Q: What does PET-OMat-S (machine-learned potential) give for cubic AlPdSn (F-43m)?
A: The highest zone-centre vibration of the computed cell is 211.6 cm⁻¹ and the energy of mixing from PdAl2 and PdSn2 in the Fm-3m structure is 7.124 meV/atom.

Q: What does PET-OMAD-S (machine-learned potential) give for cubic AlMoTi2 (Fm-3m) (remark: without LO-TO splitting)?
A: The top optical phonon is 343 cm-1.

Q: What does SG4 give for orthorhombic F5KZr (Immm) ((001)-plane biaxial strain: -1%)?
A: The energy relative to the unstrained cell is 1.947 meV/atom and the mean in-plane stress, positive in tension is -1.058 GPa.

Task: estimate the DFT (PBEsol) result for SrRhP (P63/mmc).
Answer: lowest optical phonon at the zone centre (negative if imaginary) 71.30 cm⁻¹

Q: What does MS1 give for orthorhombic Pb3STe2 (Imm2) (lattice fixed to that of Hg3STe2)?
A: The density of states within about 0.2 eV of the Fermi level is 0.101 states/eV per atom.

Task: estimate the HSE12s result for monoclinic Br4K2NaRb (P2/m).
Answer: theoretical smallest direct gap 5.381 eV

Task: estimate the DFT (PBEsol) result for Cs2K2ZnSb2 (R-3m) (remark: doubtful).
Answer: static permittivity 9

Q: What does BLYP give for rhombohedral CdPb2S4Sn (R3m) (remark: doubtful)?
A: The mean electron mass is 0.30 m_e.